{"compound": "clean W(100)", "system": "one impact of a neutral 8 eV He atom, incident along the normal, on a line that passes 1.63 Å from W at the top and 1.06 Å from W 1.5 Å below the top, slab at 0 K", "method": "r²SCAN molecular dynamics", "remark": "one trajectory, not a mean", "greatest depth of the He (below the host's highest atom, negative above it) [Å]": 0.64, "closest approach of the projectile to any W atom [Å]": 1.43, "greatest recoil energy of any of the slab's W atoms [eV]": 0.33}